DFT results

* MgZn2SbAs (space group C2/m): DFT-LDA (remark: doubtful: it includes the strain energy of another functional's geometry) ΔH_mix relative to MgZn2As2 (P-3m1) and MgZn2Sb2 (P-3m1) 26.76 meV/atom